Calculated properties

compound & symmetry & case & method & remark & result \\
\hline
WMoSi4 & Cmmm & - & LAK & doubtful & N(E) within ~0.2 eV of E$_{F}$ 0.064 states/eV per atom \\
ThCr2Si2-type As$_{2}$BaCo$_{2}$ & I4/mmm & - & r²SCAN & - & N(E) within ~0.2 eV of E$_{F}$ 0.543 states/eV per atom; electron spin polarization in an energy window around E$_{F}$ 30.72 %; highest spin magnetic moment among all atomic sites 0.653 μB \\
ordered MgHf$_{0.5}$Zr$_{0.5}$O$_{3}$ & P4/mmm & - & LDA & - & formation enthalpy -2.91 eV per atom \\
S$_{5}$Se$_{5}$Sn$_{3}$Ti$_{2}$ & P3m1 & - & rev-vdW-DF2 & - & formation enthalpy -0.75 eV per atom \\
BaH2 & Pnma & -2.4% uniaxial strain along [100] & GLLB-SC & - & calculated min. direct gap 5.874 eV \\
NbO$_{4}$Sb & Cmmm & at a pressure of 12 GPa & GGA-PBEsol & - & longest Nb–X distance (X = first-shell neighbor) 2.024 angstrom; volumetric strain -6.813 % \\
γ-AlTi & P4/mmm & - & GGA-PBEsol & without LO-TO splitting & ω$_{max}$(Γ) 312 cm⁻¹ \\
ordered Cd$_{0.5}$Zn$_{0.5}$Te & P3m1 & - & BLYP & - & harmonic mean of the directional hole effective masses 0.112 m_0 \\